Relaxed structures from a DFT study of these cases:
- rutile TiO2 with 1 Sc for Ti and 1 V for Ti in 16 formula units; lowest arrangement found, stress-free
- anatase TiO2 with 1 Sc for Ti and 1 V for Ti in 16 formula units; lowest arrangement found, stress-free
- α-PbO2-type TiO2 with 1 Sc for Ti and 1 V for Ti in 16 formula units; lowest arrangement found, stress-free

They can include metastable forms, forms that only their symmetry keeps from distorting, and reference structures, such as a clean host or a free molecule. Many lattices were held, and may come from another functional. Learned potentials proposed many of the starting structures, and made any amorphous part.

A crystal, started in the rutile structure (ScTi14VO32), loosely relaxed in PBEsol with the lattice free:
{"group": "Cm", "cell": {"a": 11.802, "b": 13.022, "c": 8.788, "beta": 132.15}, "sites": [["O", "2a", 0.0254, 0, 0.8001], ["O", "2a", 0.0349, 0.5, 0.8191], ["O", "2a", 0.2171, 0, 0.1837], ["O", "2a", 0.2302, 0.5, 0.208], ["O", "2a", 0.2765, 0, 0.803], ["O", "2a", 0.2777, 0.5, 0.8033], ["O", "2a", 0.4714, 0.5, 0.194], ["O", "2a", 0.4746, 0, 0.1944], ["O", "4b", 0.0023, 0.348, 0.003], ["O", "4b", 0.0103, 0.4001, 0.4997], ["O", "4b", 0.0277, 0.2506, 0.3046], ["O", "4b", 0.2234, 0.2506, 0.697], ["O", "4b", 0.239, 0.0995, 0.5007], ["O", "4b", 0.2493, 0.1524, 0.9977], ["O", "4b", 0.2519, 0.3481, 0.0035], ["O", "4b", 0.2598, 0.4038, 0.4999], ["O", "4b", 0.2781, 0.2465, 0.3057], ["O", "4b", 0.4729, 0.2465, 0.6958], ["O", "4b", 0.4943, 0.4029, 0.501], ["O", "4b", 0.4994, 0.3475, 0.9981], ["Sc", "2a", 0.3732, 0, 0.501], ["Ti", "2a", 0.0005, 0, 0.9942], ["Ti", "2a", 0.1066, 0, 0.4869], ["Ti", "2a", 0.1145, 0.5, 0.4885], ["Ti", "2a", 0.2401, 0, 0.9903], ["Ti", "2a", 0.2485, 0.5, 0.9873], ["Ti", "2a", 0.4874, 0, 0.988], ["Ti", "4b", 0.1233, 0.2504, 0.0038], ["Ti", "4b", 0.2469, 0.2403, 0.5024], ["Ti", "4b", 0.373, 0.25, 0.0033], ["Ti", "4b", 0.4981, 0.2504, 0.5034], ["V", "2a", 0.351, 0.5, 0.4753]]}

A crystal, started in the rutile structure (ScTi14VO32), loosely relaxed in PBEsol with the lattice free:
{"group": "Cm", "cell": {"a": 11.812, "b": 13.084, "c": 8.77, "beta": 132.31}, "sites": [["O", "2a", 0.0941, 0, 0.1968], ["O", "2a", 0.108, 0.5, 0.1988], ["O", "2a", 0.1378, 0, 0.7957], ["O", "2a", 0.1463, 0.5, 0.7977], ["O", "2a", 0.3384, 0, 0.2027], ["O", "2a", 0.3472, 0.5, 0.1957], ["O", "2a", 0.3969, 0, 0.7854], ["O", "2a", 0.3969, 0.5, 0.8004], ["O", "4b", 0.092, 0.2522, 0.6889], ["O", "4b", 0.1184, 0.3486, 0.994], ["O", "4b", 0.1196, 0.4029, 0.4919], ["O", "4b", 0.1207, 0.1528, 0.9958], ["O", "4b", 0.127, 0.0974, 0.4998], ["O", "4b", 0.1488, 0.2502, 0.3012], ["O", "4b", 0.3424, 0.2518, 0.6896], ["O", "4b", 0.3628, 0.0966, 0.4956], ["O", "4b", 0.37, 0.1579, 0.9944], ["O", "4b", 0.3705, 0.3495, 0.9966], ["O", "4b", 0.3737, 0.4021, 0.4978], ["O", "4b", 0.3982, 0.2506, 0.3013], ["Sc", "2a", 0.3747, 0, 0.0035], ["Ti", "2a", 0.0097, 0.5, 0.4995], ["Ti", "2a", 0.0151, 0, 0.5079], ["Ti", "2a", 0.1238, 0, 0.0019], ["Ti", "2a", 0.1364, 0.5, 0.0071], ["Ti", "2a", 0.2499, 0.5, 0.4902], ["Ti", "2a", 0.3799, 0.5, 0.9992], ["Ti", "4b", 0.0012, 0.2498, 0.995], ["Ti", "4b", 0.1246, 0.2466, 0.4951], ["Ti", "4b", 0.2518, 0.2512, 0.9951], ["Ti", "4b", 0.3741, 0.2588, 0.4954], ["V", "2a", 0.2734, 0, 0.5161]]}

A crystal, started in the rutile structure (ScTi14VO32), loosely relaxed in PBEsol with the lattice free:
{"group": "Cm", "cell": {"a": 11.803, "b": 13.077, "c": 8.769, "beta": 132.28}, "sites": [["O", "2a", 0.0228, 0.5, 0.8017], ["O", "2a", 0.0314, 0, 0.7958], ["O", "2a", 0.2212, 0.5, 0.1969], ["O", "2a", 0.2321, 0, 0.201], ["O", "2a", 0.2631, 0.5, 0.7981], ["O", "2a", 0.2747, 0, 0.7993], ["O", "2a", 0.4732, 0.5, 0.2133], ["O", "2a", 0.4735, 0, 0.1966], ["O", "4b", 0.0002, 0.158, 0.002], ["O", "4b", 0.0039, 0.098, 0.5002], ["O", "4b", 0.028, 0.2521, 0.3069], ["O", "4b", 0.2219, 0.2502, 0.6954], ["O", "4b", 0.2401, 0.0961, 0.497], ["O", "4b", 0.2481, 0.1527, 0.0001], ["O", "4b", 0.251, 0.3483, 0.0031], ["O", "4b", 0.253, 0.4029, 0.5051], ["O", "4b", 0.2773, 0.2505, 0.3077], ["O", "4b", 0.4715, 0.2484, 0.695], ["O", "4b", 0.4987, 0.0978, 0.4991], ["O", "4b", 0.4988, 0.1506, 0.0001], ["Sc", "2a", 0.4965, 0.5, 0.994], ["Ti", "2a", 0.132, 0.5, 0.5056], ["Ti", "2a", 0.2348, 0.5, 0.9889], ["Ti", "2a", 0.2465, 0, 0.9904], ["Ti", "2a", 0.379, 0, 0.4872], ["Ti", "2a", 0.3878, 0.5, 0.4981], ["Ti", "2a", 0.4955, 0, 0.0016], ["Ti", "4b", 0.0024, 0.2479, 0.5006], ["Ti", "4b", 0.129, 0.2505, 0.0014], ["Ti", "4b", 0.2527, 0.2589, 0.5024], ["Ti", "4b", 0.3797, 0.249, 0.0016], ["V", "2a", 0.1298, 0, 0.4807]]}

A crystal, started in the rutile structure (32 O, 1 Sc, 14 Ti and 1 V atoms), loosely relaxed in PBEsol with the lattice free:
48
Lattice="4.62 4.6162 5.8995 4.632 4.6213 -5.9126 -4.5831 4.5845 -5.9033" pbc="T T T"
O 0.943 8.287 -10.339
O -1.339 7.798 -8.858
O 1.464 10.592 -8.862
O 0.958 8.309 -7.366
Ti -2.267 6.843 -7.343
Ti 2.363 7.012 -7.258
Ti 2.338 11.485 -7.349
Sc 0.067 4.612 -5.901
Ti 4.57 4.608 -5.86
O -3.14 5.962 -5.905
O -1.317 7.77 -5.913
O 3.273 7.837 -5.88
Ti 4.659 9.201 -5.894
O 1.546 6.081 -5.815
O 5.582 8.326 -4.467
O 3.782 10.131 -4.466
O 3.754 5.517 -4.432
Ti -2.263 6.82 -4.375
O 0.989 8.263 -4.431
O 0.958 3.667 -4.309
O -0.885 5.51 -4.314
V 2.19 6.963 -4.291
O 1.459 6.027 -3.053
O 3.228 7.779 -3.061
Ti 4.576 4.585 -2.98
O -1.344 7.805 -2.958
Ti 4.704 9.243 -2.977
O 1.455 10.58 -2.961
O -1.395 3.165 -2.941
Ti -0.054 4.494 -2.926
O 6.08 10.621 -2.944
O 5.572 8.278 -1.606
O 3.734 10.116 -1.605
O 0.945 3.698 -1.469
O -0.851 5.503 -1.471
O 3.729 5.511 -1.489
O 0.947 8.291 -1.497
Ti 2.348 7 -1.375
Ti 4.54 4.623 -0.044
O 1.452 6.01 -0.024
O 6.03 6.026 -0.004
O 3.206 7.769 0.012
O 7.831 7.854 -0.019
O 3.743 5.489 1.471
Ti 2.266 6.843 1.527
Ti 6.894 6.9 1.517
Ti 4.539 4.621 3.012
O 3.741 5.522 4.438

A crystal, started in the rutile structure (ScTi14VO32), relaxed in PBEsol with the lattice free:
{"group": "Cm", "cell": {"a": 11.795, "b": 12.998, "c": 8.793, "beta": 132.1}, "sites": [["O", "2a", 0.0956, 0.5, 0.1903], ["O", "2a", 0.0968, 0, 0.191], ["O", "2a", 0.1498, 0, 0.8007], ["O", "2a", 0.1603, 0.5, 0.8161], ["O", "2a", 0.3444, 0, 0.1857], ["O", "2a", 0.3489, 0.5, 0.1994], ["O", "2a", 0.4, 0.5, 0.796], ["O", "2a", 0.4014, 0, 0.802], ["O", "4b", 0.097, 0.2533, 0.6916], ["O", "4b", 0.1213, 0.098, 0.4969], ["O", "4b", 0.1234, 0.152, 0.9952], ["O", "4b", 0.1257, 0.3472, 0.9996], ["O", "4b", 0.1427, 0.4025, 0.4992], ["O", "4b", 0.1509, 0.25, 0.3014], ["O", "4b", 0.3472, 0.2495, 0.6939], ["O", "4b", 0.365, 0.1, 0.4976], ["O", "4b", 0.3714, 0.4032, 0.4982], ["O", "4b", 0.3729, 0.1527, 0.9954], ["O", "4b", 0.3761, 0.348, 0.0003], ["O", "4b", 0.4023, 0.247, 0.303], ["Sc", "2a", 0.0024, 0.5, 0.5033], ["Ti", "2a", 0.1231, 0.5, 0.001], ["Ti", "2a", 0.1339, 0, 0.0084], ["Ti", "2a", 0.2475, 0, 0.4964], ["Ti", "2a", 0.3756, 0.5, 0.0155], ["Ti", "2a", 0.3811, 0, 0.0019], ["Ti", "2a", 0.4966, 0.5, 0.5108], ["Ti", "4b", 0.1212, 0.2428, 0.4942], ["Ti", "4b", 0.2452, 0.25, 0.9923], ["Ti", "4b", 0.369, 0.2473, 0.4927], ["Ti", "4b", 0.4947, 0.2502, 0.9917], ["V", "2a", 0.2586, 0.5, 0.5271]]}

A crystal, started in the rutile structure (ScTi14VO32), relaxed in r2SCAN+rVV10 with the lattice free:
{"group": "Cm", "cell": {"a": 11.84, "b": 12.978, "c": 8.798, "beta": 132.28}, "sites": [["O", "2a", 0.0957, 0.5, 0.191], ["O", "2a", 0.0965, 0, 0.1908], ["O", "2a", 0.1495, 0, 0.8002], ["O", "2a", 0.1599, 0.5, 0.8162], ["O", "2a", 0.3439, 0, 0.1851], ["O", "2a", 0.349, 0.5, 0.1994], ["O", "2a", 0.399, 0.5, 0.7948], ["O", "2a", 0.4013, 0, 0.802], ["O", "4b", 0.0966, 0.2535, 0.6912], ["O", "4b", 0.1211, 0.0981, 0.4969], ["O", "4b", 0.1229, 0.152, 0.9945], ["O", "4b", 0.1256, 0.3472, 0.9997], ["O", "4b", 0.1421, 0.4026, 0.4986], ["O", "4b", 0.1504, 0.2498, 0.3008], ["O", "4b", 0.3469, 0.2495, 0.6938], ["O", "4b", 0.3647, 0.1002, 0.4974], ["O", "4b", 0.3711, 0.4032, 0.4979], ["O", "4b", 0.3725, 0.1526, 0.9949], ["O", "4b", 0.3757, 0.3481, 0.9999], ["O", "4b", 0.4021, 0.2468, 0.3026], ["Sc", "2a", 0.0018, 0.5, 0.503], ["Ti", "2a", 0.1236, 0.5, 0.0015], ["Ti", "2a", 0.1336, 0, 0.0077], ["Ti", "2a", 0.2478, 0, 0.4966], ["Ti", "2a", 0.3755, 0.5, 0.0147], ["Ti", "2a", 0.3809, 0, 0.0017], ["Ti", "2a", 0.4962, 0.5, 0.5099], ["Ti", "4b", 0.1225, 0.2428, 0.4952], ["Ti", "4b", 0.247, 0.25, 0.9942], ["Ti", "4b", 0.3704, 0.2476, 0.4943], ["Ti", "4b", 0.4967, 0.2502, 0.9939], ["V", "2a", 0.2572, 0.5, 0.5256]]}

A crystal, started in the rutile structure (ScTi14VO32), relaxed in LDA with the lattice free:
{"group": "Cm", "cell": {"a": 11.709, "b": 12.883, "c": 8.716, "beta": 132.18}, "sites": [["O", "2a", 0.0967, 0, 0.1914], ["O", "2a", 0.097, 0.5, 0.1931], ["O", "2a", 0.1495, 0, 0.8], ["O", "2a", 0.1592, 0.5, 0.815], ["O", "2a", 0.3441, 0, 0.1857], ["O", "2a", 0.3489, 0.5, 0.1994], ["O", "2a", 0.3993, 0.5, 0.7955], ["O", "2a", 0.4012, 0, 0.802], ["O", "4b", 0.0965, 0.2533, 0.6914], ["O", "4b", 0.1208, 0.0982, 0.4969], ["O", "4b", 0.1227, 0.1519, 0.9945], ["O", "4b", 0.1253, 0.3475, 0.9992], ["O", "4b", 0.1415, 0.4021, 0.498], ["O", "4b", 0.15, 0.2501, 0.3002], ["O", "4b", 0.3467, 0.2496, 0.6937], ["O", "4b", 0.3647, 0.1003, 0.4973], ["O", "4b", 0.3704, 0.4031, 0.4976], ["O", "4b", 0.3724, 0.1524, 0.995], ["O", "4b", 0.3753, 0.3482, 0.9994], ["O", "4b", 0.4015, 0.2471, 0.3018], ["Sc", "2a", 0.0017, 0.5, 0.5023], ["Ti", "2a", 0.1237, 0.5, 0.0013], ["Ti", "2a", 0.1319, 0, 0.0062], ["Ti", "2a", 0.2475, 0, 0.4974], ["Ti", "2a", 0.3754, 0.5, 0.0126], ["Ti", "2a", 0.3803, 0, 0.002], ["Ti", "2a", 0.4968, 0.5, 0.5085], ["Ti", "4b", 0.1233, 0.2441, 0.496], ["Ti", "4b", 0.2481, 0.25, 0.9961], ["Ti", "4b", 0.372, 0.2474, 0.496], ["Ti", "4b", 0.4977, 0.2501, 0.9956], ["V", "2a", 0.257, 0.5, 0.5222]]}

A crystal, started in the columbite structure (32 O, 1 Sc, 14 Ti and 1 V atoms), loosely relaxed in PBEsol with the lattice free:
48
Lattice="4.5497 5.5107 -0.0095 4.5506 -5.5115 -0.0101 0.0212 -0.0006 -9.7705" pbc="T T T"
O 3.332 -3.399 -9.372
O 8.074 -0.653 -9.366
O 3.532 -0.633 -9.343
O 3.332 2.111 -9.322
Ti 2.258 -1.778 -8.6
Ti 4.585 0.98 -8.564
Ti 4.571 -4.537 -8.538
Ti 6.844 -1.786 -8.549
O 5.815 -3.416 -7.746
O 5.587 -0.659 -7.656
O 1.079 -0.646 -7.728
O 5.832 2.11 -7.705
O 3.411 -2.048 -6.902
O 3.561 0.63 -6.925
O 8.085 0.667 -6.946
O 3.314 3.411 -6.907
V 4.547 -1.02 -6.117
Ti 6.799 1.731 -6.07
Ti 2.356 1.751 -6.148
Ti 4.572 4.556 -6.1
O 5.671 -2.089 -5.408
O 5.615 0.604 -5.262
O 1.096 0.669 -5.289
O 5.837 3.388 -5.309
O 3.541 -0.682 -4.572
O 8.172 -0.593 -4.559
O 3.325 -3.414 -4.478
O 3.331 2.064 -4.527
Ti 4.578 -4.565 -3.715
Ti 2.279 -1.804 -3.661
Sc 6.845 -1.802 -3.651
Ti 4.545 0.951 -3.616
O 5.792 2.114 -2.851
O 5.769 -3.443 -2.804
O 1.061 -0.674 -2.834
O 5.486 -0.586 -2.789
O 8.048 0.62 -2.069
O 3.307 -2.12 -2.039
O 3.473 0.655 -2.034
O 3.361 3.373 -1.938
Ti 4.542 -0.957 -1.225
Ti 2.248 1.799 -1.198
Ti 6.854 1.778 -1.239
Ti 4.531 4.564 -1.228
O 5.781 -2.088 -0.38
O 1.033 0.662 -0.374
O 5.597 0.665 -0.374
O 5.795 3.418 -0.393

A crystal, started in the columbite structure (32 O, 1 Sc, 14 Ti and 1 V atoms), loosely relaxed in PBEsol with the lattice free:
48
Lattice="4.5484 5.5148 -0.0045 4.5413 -5.5089 -0.0066 0.0119 -0.0019 -9.7821" pbc="T T T"
O 8.187 -0.565 -9.47
O 3.318 2.054 -9.5
O 3.315 -3.415 -9.385
O 3.508 -0.678 -9.386
Ti 2.255 -1.791 -8.577
Sc 6.841 -1.796 -8.576
Ti 4.498 -4.568 -8.523
Ti 4.57 0.916 -8.513
O 5.77 -3.443 -7.719
O 1.039 -0.661 -7.731
O 5.497 -0.576 -7.68
O 5.773 2.109 -7.744
O 8.029 0.648 -6.966
O 3.299 -2.112 -6.934
O 3.473 0.661 -6.928
O 3.357 3.376 -6.841
Ti 4.513 -0.957 -6.122
Ti 2.253 1.813 -6.114
Ti 6.814 1.835 -6.103
Ti 4.547 4.538 -6.093
O 5.756 -2.087 -5.271
O 1.027 0.665 -5.275
O 5.573 0.684 -5.276
O 5.792 3.406 -5.285
O 3.306 -3.406 -4.497
O 3.491 -0.625 -4.471
O 8.04 -0.639 -4.488
O 3.292 2.107 -4.455
Ti 4.569 -4.533 -3.668
Ti 6.797 -1.772 -3.675
Ti 4.557 0.985 -3.71
Ti 2.287 -1.781 -3.65
O 1.041 -0.644 -2.867
O 5.807 -3.419 -2.81
O 5.553 -0.635 -2.84
O 5.769 2.099 -2.829
O 3.3 -2.103 -2.055
O 8.071 0.667 -2.055
O 3.303 3.405 -2.052
O 3.423 0.713 -2.023
Ti 4.52 4.522 -1.267
Ti 4.567 -1.002 -1.2
V 2.294 1.749 -1.204
Ti 6.812 1.78 -1.224
O 5.747 -2.162 -0.515
O 1.157 0.707 -0.459
O 5.579 0.622 -0.392
O 5.788 3.405 -0.412

A crystal, started in the columbite structure (32 O, 1 Sc, 14 Ti and 1 V atoms), loosely relaxed in PBEsol with the lattice free:
48
Lattice="4.5446 5.5119 -0.0098 4.5472 -5.5141 -0.0102 0.0216 -0.0004 -9.7772" pbc="T T T"
O 8.096 -0.624 -9.375
O 3.516 -0.66 -9.33
O 3.349 2.125 -9.334
O 3.413 -3.36 -9.229
Ti 6.845 -1.777 -8.588
Ti 4.622 -4.536 -8.537
Ti 2.319 -1.814 -8.52
Ti 4.571 0.961 -8.513
O 5.865 -3.402 -7.688
O 5.635 -0.685 -7.687
O 5.824 2.076 -7.699
O 1.055 -0.67 -7.615
O 3.324 -2.113 -6.852
O 3.544 0.634 -6.887
O 8.115 0.622 -6.909
O 3.445 3.458 -6.877
Ti 4.58 -0.979 -6.079
Ti 6.906 1.733 -6.127
V 4.6 4.487 -6.097
Ti 2.287 1.741 -6.045
O 5.848 -2.116 -5.266
O 1.084 0.614 -5.274
O 5.635 0.646 -5.268
O 5.734 3.459 -5.331
O 8.126 -0.677 -4.56
O 3.342 -3.416 -4.483
O 3.555 -0.67 -4.473
O 3.341 2.097 -4.462
Ti 4.606 0.975 -3.667
Ti 4.586 -4.556 -3.638
Ti 2.365 -1.806 -3.589
Ti 6.861 -1.789 -3.648
O 5.785 2.152 -2.932
O 5.829 -3.392 -2.83
O 1.108 -0.656 -2.833
O 5.652 -0.632 -2.802
O 8.174 0.575 -2.109
O 3.37 -2.055 -2.049
O 3.546 0.669 -2.022
O 3.351 3.402 -2.02
Ti 4.593 -0.893 -1.164
Ti 2.323 1.795 -1.208
Sc 6.852 1.8 -1.191
Ti 4.584 4.569 -1.231
O 5.816 -2.096 -0.375
O 1.082 0.672 -0.352
O 5.524 0.584 -0.302
O 5.791 3.452 -0.327

A crystal, started in the columbite structure (ScTi14VO32), loosely relaxed in PBEsol with the lattice free:
{"group": "C2", "cell": {"a": 9.092, "b": 11.027, "c": 9.779, "beta": 90.18}, "sites": [["O", "4c", 0.1111, 0.5649, 0.1676], ["O", "4c", 0.1113, 0.5667, 0.6568], ["O", "4c", 0.1122, 0.4498, 0.4148], ["O", "4c", 0.1135, 0.9473, 0.4189], ["O", "4c", 0.1153, 0.448, 0.9151], ["O", "4c", 0.1156, 0.0683, 0.6643], ["O", "4c", 0.1169, 0.9438, 0.9115], ["O", "4c", 0.1198, 0.0629, 0.1774], ["O", "4c", 0.1246, 0.6942, 0.4215], ["O", "4c", 0.1317, 0.8159, 0.1678], ["O", "4c", 0.1331, 0.3132, 0.1646], ["O", "4c", 0.1356, 0.6962, 0.9148], ["O", "4c", 0.1372, 0.8177, 0.6648], ["O", "4c", 0.1378, 0.1991, 0.4181], ["O", "4c", 0.1393, 0.3169, 0.6634], ["O", "4c", 0.1459, 0.2026, 0.9094], ["Sc", "2a", 0, 0.0907, 0], ["Ti", "2a", 0, 0.5939, 0], ["Ti", "2b", 0, 0.0957, 0.5], ["Ti", "4c", 0, 0.9202, 0.2532], ["Ti", "4c", 0.0016, 0.4179, 0.752], ["Ti", "4c", 0.2463, 0.3494, 0.4957], ["Ti", "4c", 0.2474, 0.843, 0.0015], ["Ti", "4c", 0.2484, 0.1706, 0.7544], ["Ti", "4c", 0.2496, 0.1696, 0.2506], ["V", "2b", 0, 0.5996, 0.5]]}

A crystal, started in the columbite structure (ScTi14VO32), loosely relaxed in PBEsol with the lattice free:
{"group": "C2", "cell": {"a": 9.101, "b": 11.03, "c": 9.77, "beta": 90.19}, "sites": [["O", "4c", 0.1109, 0.5589, 0.1584], ["O", "4c", 0.1117, 0.5589, 0.6664], ["O", "4c", 0.1125, 0.4431, 0.9161], ["O", "4c", 0.1133, 0.9414, 0.419], ["O", "4c", 0.1151, 0.4413, 0.4135], ["O", "4c", 0.1155, 0.0612, 0.6658], ["O", "4c", 0.1168, 0.9369, 0.9122], ["O", "4c", 0.1204, 0.0564, 0.1755], ["O", "4c", 0.125, 0.6846, 0.9197], ["O", "4c", 0.1324, 0.811, 0.1682], ["O", "4c", 0.1348, 0.6924, 0.417], ["O", "4c", 0.1358, 0.1901, 0.4157], ["O", "4c", 0.1359, 0.3101, 0.665], ["O", "4c", 0.1364, 0.3064, 0.1625], ["O", "4c", 0.1368, 0.8095, 0.6652], ["O", "4c", 0.1491, 0.1976, 0.9115], ["Sc", "2a", 0, 0.0873, 0], ["Ti", "2b", 0, 0.0858, 0.5], ["Ti", "2b", 0, 0.5886, 0.5], ["Ti", "4c", 0.0024, 0.4106, 0.2512], ["Ti", "4c", 0.0033, 0.9131, 0.751], ["Ti", "4c", 0.2461, 0.3402, 0.9932], ["Ti", "4c", 0.2468, 0.1618, 0.255], ["Ti", "4c", 0.247, 0.8384, 0.4991], ["Ti", "4c", 0.2487, 0.6643, 0.2492], ["V", "2a", 0, 0.5915, 0]]}

A crystal, started in the columbite structure (32 O, 1 Sc, 14 Ti and 1 V atoms), relaxed in PBEsol with the lattice free:
48
Lattice="4.5531 5.5181 -0.0109 4.5385 -5.5059 -0.0136 0.0264 -0.0024 -9.779" pbc="T T T"
O 3.641 -0.6 -9.547
O 3.345 -3.463 -9.419
O 8.065 -0.683 -9.413
O 3.313 2.104 -9.4
Ti 4.585 -4.566 -8.564
Sc 2.3 -1.808 -8.567
Ti 4.566 0.966 -8.569
Ti 6.863 -1.797 -8.535
O 5.793 -3.394 -7.76
O 5.579 -0.668 -7.769
O 0.963 -0.593 -7.672
O 5.769 2.077 -7.712
O 3.494 0.623 -6.987
O 8.03 0.662 -6.944
O 3.316 3.41 -6.945
O 3.362 -2.147 -6.839
Ti 4.55 -0.97 -6.121
Ti 2.272 1.776 -6.099
Ti 6.843 1.8 -6.123
Ti 4.551 4.594 -6.132
O 5.8 -2.106 -5.298
O 1.041 0.663 -5.276
O 5.597 0.658 -5.284
O 5.787 3.438 -5.287
O 3.305 -3.402 -4.461
O 3.521 -0.647 -4.493
O 8.04 -0.634 -4.489
O 3.324 2.108 -4.507
Ti 4.526 -4.542 -3.652
Ti 2.25 -1.779 -3.722
Ti 6.823 -1.78 -3.686
Ti 4.589 0.979 -3.69
O 5.788 -3.417 -2.856
O 5.822 2.111 -2.877
O 1.052 -0.662 -2.845
O 5.58 -0.643 -2.805
O 3.533 0.649 -2.071
O 8.069 0.665 -2.069
O 3.299 3.391 -2.05
O 3.417 -2.037 -2.033
Ti 2.308 1.739 -1.266
V 4.549 -1.008 -1.23
Ti 6.793 1.761 -1.208
Ti 4.548 4.533 -1.236
O 5.711 -2.06 -0.471
O 5.768 3.365 -0.533
O 1.065 0.622 -0.378
O 5.609 0.638 -0.425

A crystal, started in the columbite structure (32 O, 1 Sc, 14 Ti and 1 V atoms), loosely relaxed in r2SCAN+rVV10 with the lattice free:
48
Lattice="4.5499 5.5182 -0.0114 4.5374 -5.5078 -0.0138 0.0271 -0.0022 -9.7907" pbc="T T T"
O 3.64 -0.598 -9.567
O 3.35 -3.458 -9.432
O 8.059 -0.679 -9.426
O 3.315 2.109 -9.413
Ti 4.581 -4.566 -8.575
Sc 2.3 -1.801 -8.577
Ti 4.569 0.968 -8.581
Ti 6.861 -1.796 -8.545
O 5.786 -3.391 -7.767
O 5.581 -0.664 -7.776
O 0.964 -0.587 -7.675
O 5.762 2.081 -7.72
O 3.487 0.616 -7.001
O 8.02 0.655 -6.955
O 3.316 3.404 -6.956
O 3.366 -2.152 -6.85
Ti 4.549 -0.974 -6.128
Ti 2.271 1.772 -6.11
Ti 6.84 1.798 -6.13
Ti 4.548 4.593 -6.139
O 5.795 -2.112 -5.301
O 1.043 0.659 -5.28
O 5.597 0.653 -5.289
O 5.781 3.433 -5.292
O 3.309 -3.398 -4.469
O 3.516 -0.642 -4.501
O 8.033 -0.632 -4.496
O 3.327 2.111 -4.516
Ti 4.525 -4.542 -3.657
Ti 2.249 -1.776 -3.727
Ti 6.821 -1.782 -3.69
Ti 4.586 0.979 -3.695
O 5.784 -3.416 -2.857
O 5.817 2.115 -2.879
O 1.057 -0.657 -2.845
O 5.58 -0.642 -2.806
O 3.529 0.645 -2.076
O 8.063 0.66 -2.074
O 3.3 3.387 -2.056
O 3.419 -2.042 -2.035
Ti 2.308 1.736 -1.266
V 4.549 -1.014 -1.232
Ti 6.792 1.759 -1.211
Ti 4.547 4.53 -1.238
O 5.704 -2.065 -0.472
O 5.758 3.36 -0.529
O 1.069 0.616 -0.374
O 5.612 0.636 -0.424

A crystal, started in the columbite structure (32 O, 1 Sc, 14 Ti and 1 V atoms), loosely relaxed in LDA with the lattice free:
48
Lattice="4.5155 5.4606 -0.0121 4.5042 -5.4512 -0.0135 0.0276 -0.0013 -9.7085" pbc="T T T"
O 3.612 -0.594 -9.478
O 3.321 -3.422 -9.351
O 8.003 -0.67 -9.343
O 3.287 2.086 -9.332
Ti 4.542 -4.526 -8.498
Sc 2.285 -1.786 -8.504
Ti 6.807 -1.787 -8.479
Ti 4.536 0.952 -8.513
O 5.749 -3.357 -7.705
O 5.536 -0.658 -7.717
O 5.725 2.059 -7.658
O 0.959 -0.585 -7.616
O 3.468 0.613 -6.938
O 7.967 0.649 -6.895
O 3.289 3.369 -6.894
O 3.337 -2.129 -6.789
Ti 4.518 -0.95 -6.079
Ti 2.256 1.764 -6.062
Ti 6.788 1.79 -6.079
Ti 4.515 4.546 -6.086
O 5.756 -2.088 -5.264
O 5.742 3.395 -5.251
O 5.553 0.645 -5.248
O 1.034 0.652 -5.238
O 3.496 -0.638 -4.458
O 7.979 -0.627 -4.457
O 3.297 2.089 -4.472
O 3.28 -3.366 -4.428
Ti 2.237 -1.769 -3.688
Ti 6.77 -1.773 -3.66
Ti 4.548 0.961 -3.664
Ti 4.494 -4.506 -3.63
O 5.777 2.09 -2.858
O 5.745 -3.379 -2.838
O 1.044 -0.651 -2.824
O 5.534 -0.639 -2.784
O 3.507 0.634 -2.052
O 8.006 0.654 -2.055
O 3.385 -2.024 -2.02
O 3.272 3.355 -2.034
Ti 2.286 1.729 -1.255
V 4.515 -0.991 -1.224
Ti 6.743 1.751 -1.203
Ti 4.511 4.497 -1.226
O 5.672 -2.046 -0.468
O 5.722 3.328 -0.528
O 1.055 0.615 -0.375
O 5.562 0.624 -0.428
